## GeBiInTe4 [R3m], two-dimensional (2D) nanosheet, 2 monolayers
PBE+rVV10L results
remark: doubtful
ionization potential: 4.8 eV

## Si3H, sheet, with F for the outermost H
HSE06 results
electron affinity (EA): 5.7 eV

## AlIn2NP2 [Pm]
MACE-MPA-0 (machine-learned potential) results
average volume per atom: 20 A^3/atom

## ordered Ba0.5Sr0.5O (11-20) [R-3m], d_slab = 9.6 Å
rigid-ion Morse (force field) results
surface formation energy: 1.0 J m⁻²

## GeHf2O6 [C222], N atom occupying an O lattice site (N_{O}) (next to 2 Hf), dopant: N, 16.7%
PBE results
total spin magnetic moment of the cell: 1 μB
largest atomic spin magnetic moment: 0.530 μB

## Ta5VC6 [C2/m], (100) surface, 6.6 Å film
r2SCAN results
workfunction: 3.3 eV

## cubic barium zirconate, neutral Zr monovacancy (V_{Zr}), 40-site supercell, all Δμ = 0 relative to the elemental phases
r2SCAN results
defect formation energy: 17.3 eV

## fluorite-type Al2Cu [Fm-3m], (111) surface, 6.6 Å film
PBEsol results
calculated band gap: 0.0 eV
measured: bulk Al2Cu (Al2Cu type, I4/mcm): band gap = 0 eV (a metal, no gap)

## CsYCdSe3 [Cmcm], neutral Cd monovacancy (V_{Cd}), 36-site supercell, all Δμ = 0 relative to the elemental phases
MACE-MPA-0+D3(BJ) (machine-learned potential) results
defect formation energy: 2.1 eV

## cristobalite-like germanium diselenide (110) [I-42d], d_slab = 14.3 Å
r2SCAN results
remark: doubtful: it includes the strain energy of another functional's geometry
surface formation energy: 0.5 J m⁻²

## sinoite (disilicon dinitride oxide), Ge atom occupying a Si lattice site (Ge_{Si}), 1-in-12 replacement
PET-OMat-S (machine-learned potential) results
ΔE_sub: 2.8 eV

## LiAlO2 [P41212], Mg substituting for Li, 1 in 8
PBE results
remark: doubtful: it includes the strain energy of another functional's geometry
ΔE_sub: 2.0 eV

## GeSb2SeTe3 [R3m], neutral Ge monovacancy (V_{Ge}), 28-site supercell, all Δμ = 0 relative to the elemental phases
rev-vdW-DF2 results
defect formation energy: 1.2 eV

## KY2AgO4 (010) [C2/m], d_slab = 5.1 Å
PBE results
ionization potential: 3.2 eV

## Ruddlesden-Popper barium orthostannate (001), d_slab = 19.8 Å
revTPSS results
remark: doubtful: it includes the strain energy of another functional's geometry
surface formation energy: 0.4 J m⁻²

## ordered Sn0.5Si0.5O2 (100) [Pmn2_1], d_slab = 7.5 Å
PBE results
electron affinity (EA): 6.0 eV